First-principles data

Task: estimate the rVV10 result for Hg2O in P-1.
Answer: ΔE_f -0.2 eV per atom